Formula, Space group, Case, Method, Computed energy band gap [eV]
Hf2VC3, P-3m1, "(10-10) surface, 8.2 Å film", r²SCAN, 0.00